First-principles data

rhombohedral MgP3 (space group R-3m) by optPBE-vdW → formation energy -0.22 eV/atom
YLiSTe (space group R-3m) by HSE → formation energy -1.77 eV/atom